Calculations on the reaction O-H* + HfCpCl3 → O-Hf(C5H5)Cl2* + HCl (HfCpCl3 = trichloro(cyclopentadienyl)hafnium) at a full inhibitor layer of butanethiol (bound by BuSH + OH* → C4H9S* + H2O; 3.3 per nm²) on a-HfO2 (6.7 OH/nm²) (lateral cell area 1.19 nm², under 10 Pa of gas) with transition-state theory on r2SCAN+rVV10 (remark: not checked against measurements; from a constrained structure, not a true saddle; one patch of a glass that a learned potential made; with estimated vibrations) yield a Arrhenius activation energy of the reaction from the adsorbed state (250 °C) of 1.07 eV, a log10 of the prefactor of the reaction from the adsorbed state in s⁻¹ (250 °C) of 12.2, a log10 of the rate constant of the reaction from the adsorbed state in s⁻¹ (250 °C) of 1.9 and a log10 of the reaction probability per collision (250 °C) of -4.1.